GGA-PBEsol gives a (100)-oriented film of nickel diantimonide (NiSb₂) (approx. thickness 10 Å, Pb instead of the outermost Sb) a density of states within about 0.2 eV of the Fermi level of 0.641 states/eV per atom. r²SCAN predicts that a Sb_Si center in β-silicon nitride [P6₃/m] (1 in every 12 substituted) (remark: doubtful: it includes the strain energy of another functional's geometry) has a substitution energy of 7.4 eV. RPBE gives an antifluorite lithium sulfide(110) slab [Fm-3m] (slab thickness = 6.0 Å) a computed band gap of 3.5 eV. GGA-PBEsol gives Cl substituting for Se (next to 1 Cd and 3 Zn) in CdZnSe2 [P3m1] (25% Cl) a lattice constant a of 4.232 Å, a lattice constant c of 6.721 Å, a mean distance from the doped site to its 4 nearest neighbours of 2.581 Å and a change in volume per atom of 3.831 %. GGA-PBE predicts that Pb₃GeTeSe₃ [Cm] has a density of 7.104 g/cm³, a mean distance to the nearest neighbour of 2.840 Å, a lattice constant a of 8.954 Å, a lattice constant b of 8.899 Å, a lattice constant c of 6.212 Å and a β of the conventional cell of 90.07 °. r²SCAN predicts that the (001) surface of WTiO4 [P21/c] (7.5 Å film) has a work function of 4.2 eV. Measurements on TiS2 (P-3m1) find a formation enthalpy of -407.1 kJ/mol (hexagonal, 298 K). RPBE gives titanium disulfide (TiS₂) [P-3m1] (remark: doubtful: it includes the strain energy of another functional's geometry) an energy of formation of -1.1 eV per atom. GGA-PBEsol predicts that a neutral V_W center in hP12-tungsten diboride (48 atoms per supercell) has a density of states within about 0.4 eV of the Fermi level of 0.265 states/eV per atom. r²SCAN gives a neutral Hᵢ center in calcite-type gallium borate (40 atoms per supercell) a largest shift of a host atom of 0.154 Å. LDA predicts that AuPd [R-3m] has an energy of formation of -0.1 eV per atom. When Mg0.5Zn0.5O (alloy) is measured, the band gap is 4.5 eV (film, metastable solid solution). HSE06 predicts that a Cu_Zn center (site 2 of 2) in ZnMgO₂ [P3m1] (1 in every 8 substituted) has a computed widest gap near the Fermi level of 1.561 eV, a computed gap between filled and empty levels of 0.000 eV, a net spin moment of the cell of 1 μB and a largest spin moment on one atom of 0.622 μB. PET-OMat-S (machine-learned potential) predicts that NiPtGeSi [P2₁/m] has an energy of formation of -0.5 eV per atom. GGA-PBE gives IrRu₅ [P-6m2] a density of states within about 0.4 eV of the Fermi level of 0.866 states/eV per atom. HSE06@PBE predicts that wolframite InTaO4 [P2/c] has a computed band gap of 5.5 eV. GGA-PBEsol predicts that a neutral V_Nb center in NbZrC₂ [R-3m] (28 atoms per supercell) has a mean outward shift of the defect site's first shell of neighbours of 0.099 Å and a largest shift of a host atom of 0.110 Å. GGA-PBE gives Al₁₂PtCu₃ [Im-3m] a density of 4.858 g/cm³, a mean distance to the nearest neighbour of 2.756 Å, a lattice constant a of 7.857 Å, a mean distance from Cu to its 12 nearest neighbours of 2.769 Å and a mean distance from Pt to its 12 nearest neighbours of 2.803 Å.